First-principles data

Formula	Symmetry	Theory	Ordinary index no at 589 nm (E ⊥ c)	Index of refraction along c at a wavelength of 589 nm
LiZn2GaSe4	I-42m, #121	r2SCAN shifted to the HSE06 gap	2.54	2.56
NaInGeTe4	I-4, #82	r2SCAN+rVV10 shifted to the HSE06 gap	3.39	3.23